Relaxed structures from a DFT study of these cases:
- bis(ethylcyclopentadienyl)ruthenium adsorbed on hydroxylated rutile SnO2(110), with 4.7 terminal OH and 4.7 bridging OH per nm²
- the reaction O-H* + Ru(EtCp)2 → O-Ru(EtCp)* + EtCpH (Ru(EtCp)2 = bis(ethylcyclopentadienyl)ruthenium) on hydroxylated rutile SnO2(110), with 4.7 terminal OH and 4.7 bridging OH per nm²

They can include metastable forms and reference structures, such as a clean host or a free molecule. Learned potentials proposed many of the starting structures, and made any amorphous part.

A slab (C14H42O108RuSn48), relaxed in r2SCAN+rVV10 with the first 90 atoms held:
213
Lattice="11.7086 0 0 4.0184 10.9974 0 0 0 37.5" pbc="T T F"
H 0.828 0.143 6.003
H 3.453 1.976 6.006
H 6.062 3.806 6
H 8.692 5.643 6.003
H 11.317 7.475 6.007
H 13.927 9.304 6.001
O 2.922 1.295 6.444
O 5.537 3.125 6.444
O 8.164 4.962 6.444
O 10.786 6.794 6.445
O 13.402 8.622 6.445
O 4.319 10.459 6.444
H 6.565 1.755 6.693
H 9.187 3.588 6.692
H 11.807 5.422 6.694
H 2.718 7.256 6.695
H 5.341 9.089 6.694
H 7.963 10.921 6.693
O 7.095 1.01 7.107
O 9.716 2.843 7.107
O 12.337 4.676 7.109
O 3.249 6.51 7.108
O 5.871 8.343 7.108
O 8.492 10.176 7.108
O 9.669 0.12 8.24
O 12.29 1.953 8.241
O 3.202 3.786 8.242
O 5.824 5.618 8.24
O 8.445 7.452 8.241
O 11.066 9.284 8.242
Sn 2.659 1.777 8.392
Sn 5.279 3.61 8.392
Sn 7.901 5.443 8.391
Sn 10.522 7.275 8.392
Sn 13.143 9.109 8.392
Sn 4.056 10.942 8.392
Sn 8.5 1.793 8.464
Sn 11.122 3.626 8.466
Sn 2.034 5.459 8.466
Sn 4.655 7.292 8.465
Sn 7.277 9.125 8.466
Sn 9.898 10.958 8.466
O 4.719 1.633 8.638
O 7.339 3.466 8.635
O 9.961 5.299 8.638
O 12.582 7.132 8.638
O 3.494 8.965 8.635
O 6.116 10.798 8.637
O 7.262 0.776 9.745
O 9.883 2.609 9.745
O 12.504 4.442 9.746
O 3.417 6.274 9.746
O 6.038 8.107 9.745
O 8.659 9.94 9.746
O 11.658 0.071 10.449
O 5.192 3.738 10.449
O 7.813 5.57 10.449
O 2.571 1.904 10.45
O 10.434 7.403 10.45
O 13.056 9.236 10.45
Sn 1.314 0.911 11.747
O 5.114 1.058 11.712
Sn 3.936 2.744 11.747
O 7.735 2.891 11.712
Sn 6.556 4.577 11.747
O 10.356 4.724 11.713
Sn 9.178 6.41 11.747
O 12.977 6.557 11.713
Sn 11.799 8.243 11.747
O 3.89 8.39 11.713
Sn 14.42 10.076 11.748
O 6.511 10.223 11.714
Sn 7.173 0.904 11.802
Sn 9.794 2.737 11.802
Sn 12.415 4.57 11.802
Sn 3.328 6.403 11.802
Sn 5.949 8.236 11.802
Sn 8.57 10.069 11.802
O 9.226 0.759 11.857
O 11.847 2.592 11.857
O 2.76 4.425 11.858
O 5.381 6.258 11.858
O 8.002 8.091 11.858
O 10.623 9.924 11.857
O 2.657 1.782 13.054
O 5.278 3.615 13.054
O 7.899 5.448 13.054
O 10.52 7.28 13.054
O 13.141 9.114 13.054
O 4.054 10.947 13.054
O 7.122 0.976 13.849
O 9.744 2.81 13.849
O 12.365 4.642 13.85
O 3.277 6.476 13.85
O 5.897 8.308 13.85
O 8.519 10.141 13.849
O 9.641 0.164 15.045
O 12.262 1.998 15.046
O 3.177 3.831 15.047
O 5.796 5.664 15.046
O 8.417 7.496 15.048
O 11.038 9.33 15.046
Sn 11.694 0.02 15.097
Sn 2.607 1.853 15.097
Sn 5.229 3.686 15.099
Sn 7.849 5.518 15.1
Sn 10.47 7.352 15.099
Sn 13.091 9.184 15.099
Sn 5.844 0.013 15.156
O 4.667 1.699 15.192
Sn 8.466 1.846 15.152
O 7.288 3.531 15.194
Sn 11.087 3.679 15.157
O 9.908 5.365 15.193
Sn 13.709 5.512 15.155
O 12.529 7.198 15.194
Sn 4.62 7.345 15.156
O 3.441 9.03 15.195
Sn 7.241 9.177 15.154
O 6.063 10.864 15.194
O 7.213 0.852 16.456
O 9.83 2.68 16.455
O 12.455 4.516 16.454
O 3.365 6.35 16.457
O 5.986 8.182 16.456
O 8.607 10.012 16.453
O 11.603 0.147 17.155
O 2.517 1.983 17.153
O 5.145 3.814 17.158
O 7.758 5.644 17.159
O 10.382 7.481 17.158
O 13 9.314 17.159
O 5.055 1.119 18.251
O 7.688 2.954 18.289
O 10.305 4.789 18.251
O 12.926 6.621 18.273
O 3.839 8.452 18.271
O 6.459 10.285 18.269
Sn 1.281 0.961 18.428
Sn 3.902 2.796 18.431
Sn 6.524 4.627 18.443
Sn 9.144 6.461 18.433
Sn 11.764 8.293 18.439
Sn 14.386 10.124 18.431
Sn 7.118 0.976 18.509
Sn 9.745 2.811 18.511
Sn 12.364 4.644 18.51
Sn 3.277 6.475 18.513
Sn 5.899 8.308 18.512
Sn 8.518 10.142 18.508
O 9.2 0.803 18.686
O 11.822 2.632 18.664
O 2.733 4.468 18.666
O 5.355 6.3 18.672
O 7.975 8.134 18.668
O 10.594 9.963 18.665
O 2.685 1.747 19.789
O 5.308 3.568 19.798
O 7.936 5.411 19.8
O 10.55 7.239 19.8
O 13.169 9.081 19.799
O 4.084 10.909 19.79
H 3.213 1 20.203
H 5.832 2.803 20.193
H 8.489 4.669 20.195
H 11.081 6.49 20.206
H 13.699 8.338 20.216
H 4.613 10.16 20.202
O 6.806 1.436 20.448
O 9.551 3.363 20.447
O 12.093 5.109 20.463
O 3.02 6.961 20.463
O 5.635 8.797 20.463
O 8.257 10.626 20.462
H 6.261 0.754 20.866
H 11.522 4.435 20.861
H 2.501 6.277 20.909
H 5.1 8.12 20.902
H 7.715 9.951 20.896
H 9.159 2.707 21.05
H 9.562 0.611 21.251
H 11.711 2.161 21.577
H 7.322 3.714 21.874
H 1.39 0.169 22.242
C 9.641 0.553 22.326
H 2.297 1.677 22.443
H 9.867 4.839 22.374
C 11.857 1.913 22.632
C 1.439 1.107 22.801
C 7.46 3.512 22.924
H 11.929 10.238 22.856
C 10.663 1.156 23.126
H 11.953 2.86 23.171
H 8.942 6.081 23.181
C 12.788 10.808 23.176
C 9.462 5.129 23.348
H 5.798 2.077 23.353
C 6.638 2.654 23.711
Ru 8.684 1.905 23.776
C 8.454 4.104 23.768
H 1.606 0.855 23.85
H 11.347 6.01 23.945
C 10.591 5.336 24.349
C 10.406 0.782 24.485
C 13.266 10.943 24.516
H 11.074 4.387 24.591
C 7.122 2.7 25.054
C 8.241 3.589 25.087
H 11.001 1.068 25.34
H 10.222 5.768 25.281
H 12.828 10.497 25.395
H 6.717 2.16 25.896
H 8.824 3.833 25.962

A slab (C14H42O108RuSn48), relaxed in r2SCAN+rVV10 with the first 90 atoms held:
213
Lattice="11.7086 0 0 4.0184 10.9974 0 0 0 37.5" pbc="T T F"
H 0.828 0.143 6.003
H 3.453 1.976 6.006
H 6.062 3.806 6
H 8.692 5.643 6.003
H 11.317 7.475 6.007
H 13.927 9.304 6.001
O 2.922 1.295 6.444
O 5.537 3.125 6.444
O 8.164 4.962 6.444
O 10.786 6.794 6.445
O 13.402 8.622 6.445
O 4.319 10.459 6.444
H 6.565 1.755 6.693
H 9.187 3.588 6.692
H 11.807 5.422 6.694
H 2.718 7.256 6.695
H 5.341 9.089 6.694
H 7.963 10.921 6.693
O 7.095 1.01 7.107
O 9.716 2.843 7.107
O 12.337 4.676 7.109
O 3.249 6.51 7.108
O 5.871 8.343 7.108
O 8.492 10.176 7.108
O 9.669 0.12 8.24
O 12.29 1.953 8.241
O 3.202 3.786 8.242
O 5.824 5.618 8.24
O 8.445 7.452 8.241
O 11.066 9.284 8.242
Sn 2.659 1.777 8.392
Sn 5.279 3.61 8.392
Sn 7.901 5.443 8.391
Sn 10.522 7.275 8.392
Sn 13.143 9.109 8.392
Sn 4.056 10.942 8.392
Sn 8.5 1.793 8.464
Sn 11.122 3.626 8.466
Sn 2.034 5.459 8.466
Sn 4.655 7.292 8.465
Sn 7.277 9.125 8.466
Sn 9.898 10.958 8.466
O 4.719 1.633 8.638
O 7.339 3.466 8.635
O 9.961 5.299 8.638
O 12.582 7.132 8.638
O 3.494 8.965 8.635
O 6.116 10.798 8.637
O 7.262 0.776 9.745
O 9.883 2.609 9.745
O 12.504 4.442 9.746
O 3.417 6.274 9.746
O 6.038 8.107 9.745
O 8.659 9.94 9.746
O 11.658 0.071 10.449
O 5.192 3.738 10.449
O 7.813 5.57 10.449
O 2.571 1.904 10.45
O 10.434 7.403 10.45
O 13.056 9.236 10.45
Sn 1.314 0.911 11.747
O 5.114 1.058 11.712
Sn 3.936 2.744 11.747
O 7.735 2.891 11.712
Sn 6.556 4.577 11.747
O 10.356 4.724 11.713
Sn 9.178 6.41 11.747
O 12.977 6.557 11.713
Sn 11.799 8.243 11.747
O 3.89 8.39 11.713
Sn 14.42 10.076 11.748
O 6.511 10.223 11.714
Sn 7.173 0.904 11.802
Sn 9.794 2.737 11.802
Sn 12.415 4.57 11.802
Sn 3.328 6.403 11.802
Sn 5.949 8.236 11.802
Sn 8.57 10.069 11.802
O 9.226 0.759 11.857
O 11.847 2.592 11.857
O 2.76 4.425 11.858
O 5.381 6.258 11.858
O 8.002 8.091 11.858
O 10.623 9.924 11.857
O 2.657 1.782 13.054
O 5.278 3.615 13.054
O 7.899 5.448 13.054
O 10.52 7.28 13.054
O 13.141 9.114 13.054
O 4.054 10.947 13.054
O 7.125 0.978 13.849
O 9.743 2.808 13.85
O 12.365 4.643 13.85
O 3.276 6.475 13.85
O 5.897 8.307 13.848
O 8.52 10.141 13.848
O 9.642 0.165 15.046
O 12.264 1.998 15.047
O 3.176 3.831 15.046
O 5.796 5.663 15.046
O 8.418 7.497 15.046
O 11.039 9.329 15.044
Sn 11.695 0.021 15.099
Sn 2.608 1.853 15.1
Sn 5.228 3.685 15.101
Sn 7.849 5.518 15.099
Sn 10.471 7.351 15.098
Sn 13.092 9.184 15.098
Sn 5.848 0.014 15.151
O 4.667 1.699 15.194
Sn 8.466 1.846 15.16
O 7.287 3.531 15.193
Sn 11.087 3.679 15.154
O 9.908 5.365 15.194
Sn 13.708 5.512 15.157
O 12.53 7.198 15.194
Sn 4.62 7.343 15.154
O 3.443 9.031 15.194
Sn 7.241 9.178 15.152
O 6.064 10.864 15.191
O 5.988 8.178 16.449
O 8.611 10.017 16.45
O 7.21 0.846 16.458
O 9.835 2.684 16.455
O 12.453 4.516 16.456
O 3.364 6.351 16.457
O 11.605 0.151 17.156
O 2.524 1.98 17.159
O 5.137 3.813 17.161
O 7.76 5.646 17.157
O 10.382 7.482 17.156
O 13.003 9.312 17.155
O 6.451 10.283 18.244
O 5.07 1.123 18.287
O 7.682 2.955 18.25
O 10.306 4.788 18.27
O 12.927 6.619 18.272
O 3.842 8.453 18.272
Sn 1.281 0.963 18.435
Sn 3.902 2.795 18.444
Sn 6.524 4.626 18.437
Sn 9.144 6.46 18.433
Sn 11.768 8.293 18.431
Sn 14.39 10.126 18.432
Sn 7.126 0.978 18.518
Sn 9.742 2.811 18.511
Sn 12.365 4.642 18.512
Sn 3.278 6.476 18.515
Sn 5.9 8.307 18.503
Sn 8.515 10.142 18.497
O 9.203 0.799 18.661
O 11.82 2.635 18.672
O 2.733 4.467 18.673
O 5.356 6.3 18.668
O 7.977 8.132 18.657
O 10.595 9.967 18.686
O 2.691 1.733 19.799
O 5.31 3.579 19.803
O 7.931 5.411 19.798
O 10.55 7.244 19.791
O 13.173 9.08 19.789
O 4.084 10.91 19.798
H 3.224 0.963 20.179
H 5.848 2.837 20.214
H 8.466 4.662 20.204
H 11.083 6.498 20.201
H 13.699 8.337 20.213
H 4.617 10.167 20.209
O 8.188 10.598 20.435
O 6.941 1.532 20.457
O 9.456 3.277 20.461
O 12.1 5.127 20.462
O 3.019 6.964 20.463
O 5.665 8.796 20.457
H 8.858 2.615 20.842
H 7.582 9.946 20.818
H 11.577 4.444 20.905
H 2.489 6.287 20.907
H 5.146 8.116 20.911
H 6.603 0.859 21.072
H 10.624 9.585 21.203
H 8.598 8.19 22.166
C 10.962 9.539 22.227
H 12.854 10.735 22.212
H 4.423 1.501 22.252
H 10.222 6.256 22.294
H 2.284 0.443 22.609
H 6.768 2.694 22.826
H 7.124 9.892 22.841
C 12.139 10.142 22.764
H 8.616 5.825 22.898
C 9.49 6.453 23.08
C 9.103 7.934 23.102
C 4.923 1.484 23.209
C 10.295 8.821 23.269
C 6.487 10.633 23.322
C 6.169 2.115 23.513
H 5.528 10.162 23.542
Ru 10.399 10.959 23.799
H 8.387 8.11 23.912
H 9.938 6.152 24.029
C 12.208 9.804 24.149
C 4.445 0.83 24.39
C 11.072 8.994 24.46
C 3.124 0.154 24.594
H 12.982 10.103 24.839
C 6.475 1.849 24.88
H 2.451 0.87 25.082
H 7.275 10.331 25.306
C 5.418 1.054 25.416
H 7.35 2.188 25.413
H 10.844 8.569 25.426
H 5.346 0.693 26.431

A slab (C14H42O108RuSn48), relaxed in r2SCAN+rVV10 with the first 90 atoms held:
213
Lattice="11.7086 0 0 4.0184 10.9974 0 0 0 37.5" pbc="T T F"
H 0.828 0.143 6.003
H 3.453 1.976 6.006
H 6.062 3.806 6
H 8.692 5.643 6.003
H 11.317 7.475 6.007
H 13.927 9.304 6.001
O 2.922 1.295 6.444
O 5.537 3.125 6.444
O 8.164 4.962 6.444
O 10.786 6.794 6.445
O 13.402 8.622 6.445
O 4.319 10.459 6.444
H 6.565 1.755 6.693
H 9.187 3.588 6.692
H 11.807 5.422 6.694
H 2.718 7.256 6.695
H 5.341 9.089 6.694
H 7.963 10.921 6.693
O 7.095 1.01 7.107
O 9.716 2.843 7.107
O 12.337 4.676 7.109
O 3.249 6.51 7.108
O 5.871 8.343 7.108
O 8.492 10.176 7.108
O 9.669 0.12 8.24
O 12.29 1.953 8.241
O 3.202 3.786 8.242
O 5.824 5.618 8.24
O 8.445 7.452 8.241
O 11.066 9.284 8.242
Sn 2.659 1.777 8.392
Sn 5.279 3.61 8.392
Sn 7.901 5.443 8.391
Sn 10.522 7.275 8.392
Sn 13.143 9.109 8.392
Sn 4.056 10.942 8.392
Sn 8.5 1.793 8.464
Sn 11.122 3.626 8.466
Sn 2.034 5.459 8.466
Sn 4.655 7.292 8.465
Sn 7.277 9.125 8.466
Sn 9.898 10.958 8.466
O 4.719 1.633 8.638
O 7.339 3.466 8.635
O 9.961 5.299 8.638
O 12.582 7.132 8.638
O 3.494 8.965 8.635
O 6.116 10.798 8.637
O 7.262 0.776 9.745
O 9.883 2.609 9.745
O 12.504 4.442 9.746
O 3.417 6.274 9.746
O 6.038 8.107 9.745
O 8.659 9.94 9.746
O 11.658 0.071 10.449
O 5.192 3.738 10.449
O 7.813 5.57 10.449
O 2.571 1.904 10.45
O 10.434 7.403 10.45
O 13.056 9.236 10.45
Sn 1.314 0.911 11.747
O 5.114 1.058 11.712
Sn 3.936 2.744 11.747
O 7.735 2.891 11.712
Sn 6.556 4.577 11.747
O 10.356 4.724 11.713
Sn 9.178 6.41 11.747
O 12.977 6.557 11.713
Sn 11.799 8.243 11.747
O 3.89 8.39 11.713
Sn 14.42 10.076 11.748
O 6.511 10.223 11.714
Sn 7.173 0.904 11.802
Sn 9.794 2.737 11.802
Sn 12.415 4.57 11.802
Sn 3.328 6.403 11.802
Sn 5.949 8.236 11.802
Sn 8.57 10.069 11.802
O 9.226 0.759 11.857
O 11.847 2.592 11.857
O 2.76 4.425 11.858
O 5.381 6.258 11.858
O 8.002 8.091 11.858
O 10.623 9.924 11.857
O 2.657 1.782 13.054
O 5.278 3.615 13.054
O 7.899 5.448 13.054
O 10.52 7.28 13.054
O 13.141 9.114 13.054
O 4.054 10.947 13.054
O 7.125 0.978 13.85
O 12.365 4.643 13.85
O 3.276 6.475 13.85
O 5.897 8.308 13.848
O 8.52 10.142 13.849
O 9.743 2.809 13.85
O 9.64 0.165 15.047
O 12.264 1.999 15.048
O 3.175 3.832 15.046
O 5.795 5.663 15.046
O 8.417 7.498 15.047
O 11.039 9.33 15.044
Sn 11.694 0.021 15.098
Sn 2.608 1.854 15.099
Sn 5.228 3.686 15.101
Sn 7.849 5.519 15.098
Sn 10.47 7.352 15.098
Sn 13.092 9.185 15.098
Sn 5.847 0.015 15.151
O 4.667 1.699 15.196
Sn 8.465 1.847 15.161
O 7.287 3.532 15.193
Sn 11.087 3.68 15.154
O 9.908 5.366 15.195
Sn 13.708 5.512 15.158
O 12.529 7.198 15.195
Sn 4.619 7.344 15.153
O 3.442 9.031 15.195
Sn 7.24 9.179 15.152
O 6.063 10.864 15.191
O 5.986 8.178 16.449
O 7.207 0.847 16.46
O 9.834 2.685 16.455
O 12.453 4.516 16.457
O 3.364 6.352 16.458
O 8.61 10.019 16.451
O 11.602 0.151 17.155
O 2.525 1.981 17.158
O 5.136 3.813 17.161
O 7.76 5.647 17.156
O 10.382 7.484 17.157
O 13.002 9.312 17.156
O 7.681 2.956 18.248
O 6.447 10.284 18.237
O 5.07 1.123 18.302
O 10.306 4.789 18.271
O 12.927 6.62 18.272
O 3.842 8.455 18.277
Sn 1.278 0.965 18.43
Sn 3.902 2.796 18.444
Sn 6.524 4.629 18.435
Sn 9.143 6.46 18.433
Sn 11.767 8.292 18.433
Sn 14.388 10.127 18.432
Sn 7.126 0.979 18.521
Sn 9.741 2.812 18.51
Sn 12.365 4.643 18.513
Sn 3.278 6.476 18.517
Sn 5.899 8.309 18.502
Sn 8.513 10.142 18.497
O 9.202 0.801 18.659
O 11.818 2.637 18.671
O 2.733 4.467 18.674
O 5.356 6.303 18.669
O 7.975 8.131 18.654
O 10.593 9.968 18.69
O 2.687 1.732 19.795
O 5.311 3.582 19.803
O 7.931 5.41 19.797
O 10.55 7.243 19.793
O 13.172 9.081 19.791
O 4.082 10.914 19.797
H 3.211 0.955 20.176
H 5.855 2.846 20.214
H 8.465 4.657 20.199
H 11.081 6.498 20.208
H 13.698 8.338 20.215
H 4.614 10.175 20.211
O 8.151 10.573 20.435
O 6.953 1.54 20.462
O 9.45 3.278 20.46
O 12.102 5.127 20.464
O 3.019 6.963 20.465
O 5.674 8.803 20.461
H 8.84 2.621 20.834
H 7.524 9.915 20.776
H 11.584 4.441 20.909
H 2.487 6.286 20.907
H 5.161 8.121 20.918
H 6.617 0.873 21.084
H 10.701 9.629 21.146
H 4.602 1.587 21.926
H 8.484 8.338 22.109
C 10.969 9.569 22.19
H 12.784 10.872 22.343
H 1.945 1.442 22.361
H 9.501 6.96 22.421
H 7.019 10.204 22.838
C 12.069 10.222 22.827
C 9.114 7.879 22.878
C 4.86 1.468 22.967
H 0.79 0.314 23.075
H 6.693 2.737 23.19
C 10.27 8.786 23.162
C 1.707 0.876 23.263
C 5.963 2.08 23.64
C 6.873 10.933 23.64
Ru 10.206 10.911 23.731
H 7.41 6.932 23.818
C 4.131 0.671 23.907
H 1.512 1.593 24.063
C 8.283 7.521 24.102
C 12.05 9.857 24.207
C 10.942 8.977 24.414
H 6.603 10.357 24.53
H 7.939 8.421 24.614
H 8.863 6.931 24.815
C 5.928 1.661 25.005
H 12.742 10.193 24.964
C 4.802 0.796 25.167
H 10.658 8.536 25.357
H 6.63 1.942 25.775
H 4.502 0.308 26.083

A slab (C14H42O108RuSn48), relaxed in r2SCAN+rVV10 with the first 90 atoms held:
213
Lattice="11.7086 0 0 4.0184 10.9974 0 0 0 37.5" pbc="T T F"
H 0.828 0.143 6.003
H 3.453 1.976 6.006
H 6.062 3.806 6
H 8.692 5.643 6.003
H 11.317 7.475 6.007
H 13.927 9.304 6.001
O 2.922 1.295 6.444
O 5.537 3.125 6.444
O 8.164 4.962 6.444
O 10.786 6.794 6.445
O 13.402 8.622 6.445
O 4.319 10.459 6.444
H 6.565 1.755 6.693
H 9.187 3.588 6.692
H 11.807 5.422 6.694
H 2.718 7.256 6.695
H 5.341 9.089 6.694
H 7.963 10.921 6.693
O 7.095 1.01 7.107
O 9.716 2.843 7.107
O 12.337 4.676 7.109
O 3.249 6.51 7.108
O 5.871 8.343 7.108
O 8.492 10.176 7.108
O 9.669 0.12 8.24
O 12.29 1.953 8.241
O 3.202 3.786 8.242
O 5.824 5.618 8.24
O 8.445 7.452 8.241
O 11.066 9.284 8.242
Sn 2.659 1.777 8.392
Sn 5.279 3.61 8.392
Sn 7.901 5.443 8.391
Sn 10.522 7.275 8.392
Sn 13.143 9.109 8.392
Sn 4.056 10.942 8.392
Sn 8.5 1.793 8.464
Sn 11.122 3.626 8.466
Sn 2.034 5.459 8.466
Sn 4.655 7.292 8.465
Sn 7.277 9.125 8.466
Sn 9.898 10.958 8.466
O 4.719 1.633 8.638
O 7.339 3.466 8.635
O 9.961 5.299 8.638
O 12.582 7.132 8.638
O 3.494 8.965 8.635
O 6.116 10.798 8.637
O 7.262 0.776 9.745
O 9.883 2.609 9.745
O 12.504 4.442 9.746
O 3.417 6.274 9.746
O 6.038 8.107 9.745
O 8.659 9.94 9.746
O 11.658 0.071 10.449
O 5.192 3.738 10.449
O 7.813 5.57 10.449
O 2.571 1.904 10.45
O 10.434 7.403 10.45
O 13.056 9.236 10.45
Sn 1.314 0.911 11.747
O 5.114 1.058 11.712
Sn 3.936 2.744 11.747
O 7.735 2.891 11.712
Sn 6.556 4.577 11.747
O 10.356 4.724 11.713
Sn 9.178 6.41 11.747
O 12.977 6.557 11.713
Sn 11.799 8.243 11.747
O 3.89 8.39 11.713
Sn 14.42 10.076 11.748
O 6.511 10.223 11.714
Sn 7.173 0.904 11.802
Sn 9.794 2.737 11.802
Sn 12.415 4.57 11.802
Sn 3.328 6.403 11.802
Sn 5.949 8.236 11.802
Sn 8.57 10.069 11.802
O 9.226 0.759 11.857
O 11.847 2.592 11.857
O 2.76 4.425 11.858
O 5.381 6.258 11.858
O 8.002 8.091 11.858
O 10.623 9.924 11.857
O 2.657 1.782 13.054
O 5.278 3.615 13.054
O 7.899 5.448 13.054
O 10.52 7.28 13.054
O 13.141 9.114 13.054
O 4.054 10.947 13.054
O 7.121 0.976 13.849
O 9.745 2.809 13.848
O 8.519 10.141 13.85
O 12.366 4.642 13.851
O 3.278 6.475 13.851
O 5.898 8.307 13.851
O 9.641 0.163 15.047
O 12.262 1.998 15.048
O 3.176 3.83 15.047
O 5.796 5.664 15.048
O 8.419 7.497 15.049
O 11.039 9.329 15.048
Sn 11.694 0.019 15.098
Sn 2.607 1.852 15.096
Sn 5.229 3.685 15.097
Sn 7.85 5.519 15.097
Sn 10.471 7.351 15.1
Sn 13.092 9.183 15.101
Sn 5.844 0.012 15.155
O 4.666 1.699 15.196
Sn 8.465 1.845 15.151
O 7.288 3.531 15.193
Sn 11.088 3.68 15.155
O 9.909 5.364 15.193
Sn 13.71 5.512 15.157
O 12.53 7.197 15.198
Sn 4.62 7.344 15.159
O 3.441 9.03 15.195
Sn 7.241 9.177 15.156
O 6.063 10.863 15.195
O 7.212 0.849 16.454
O 9.831 2.681 16.45
O 12.455 4.516 16.459
O 3.363 6.348 16.462
O 5.986 8.183 16.457
O 8.608 10.015 16.457
O 11.605 0.144 17.157
O 2.516 1.982 17.154
O 5.139 3.815 17.154
O 7.762 5.646 17.155
O 10.387 7.477 17.161
O 13.003 9.308 17.163
O 5.065 1.119 18.275
O 7.68 2.951 18.268
O 10.301 4.785 18.257
O 12.93 6.616 18.298
O 3.838 8.451 18.27
O 6.463 10.286 18.271
Sn 1.281 0.959 18.43
Sn 3.903 2.792 18.424
Sn 6.524 4.629 18.43
Sn 9.144 6.46 18.435
Sn 11.766 8.29 18.444
Sn 14.387 10.124 18.438
Sn 7.126 0.972 18.507
Sn 9.741 2.811 18.501
Sn 12.363 4.639 18.514
Sn 3.28 6.474 18.523
Sn 5.899 8.308 18.512
Sn 8.521 10.14 18.513
O 9.204 0.802 18.672
O 11.817 2.628 18.669
O 2.734 4.465 18.689
O 5.358 6.299 18.665
O 7.976 8.134 18.669
O 10.598 9.963 18.672
O 2.69 1.747 19.79
O 5.306 3.573 19.788
O 7.923 5.414 19.794
O 10.548 7.237 19.801
O 13.171 9.078 19.804
O 4.094 10.902 19.794
H 3.224 1.006 20.206
H 5.84 2.832 20.199
H 8.451 4.667 20.207
H 11.071 6.484 20.21
H 13.7 8.339 20.227
H 4.627 10.148 20.197
O 6.877 1.445 20.463
O 9.47 3.306 20.451
O 12.05 5.073 20.466
O 3.069 6.982 20.473
O 5.634 8.798 20.462
O 8.26 10.621 20.468
H 11.465 4.396 20.84
H 6.347 0.759 20.895
H 8.947 2.62 20.89
H 5.083 8.126 20.893
H 7.735 9.934 20.903
H 2.654 6.28 20.994
H 2.976 3.83 21.508
H 11.321 1.811 21.699
H 1.909 0.395 21.983
H 9.188 0.567 21.953
H 6.009 4.806 22.037
H 14.555 10.46 22.214
H 5.214 2.405 22.288
H 7.31 3.713 22.531
C 10.031 0.344 22.613
C 2.955 3.996 22.576
C 11.002 1.525 22.704
C 6.36 4.155 22.84
H 12.658 4.937 22.89
C 1.709 0.615 23.021
H 10.494 2.394 23.133
C 5.328 3.068 23.149
C 1.873 4.572 23.313
C 0.499 1.194 23.521
C 3.994 3.641 23.498
H 9.635 0.085 23.597
H 6.545 4.777 23.718
H 5.683 2.444 23.975
Ru 2.186 2.516 23.978
C 2.593 0.38 24.117
H 7.602 10.954 24.054
C 2.236 4.577 24.695
C 3.542 4.01 24.806
C 0.643 1.309 24.941
C 1.931 0.812 25.309
H 13.342 4.949 25.508
H 11.609 1.708 25.616
H 4.098 3.871 25.721
H 2.333 0.767 26.31
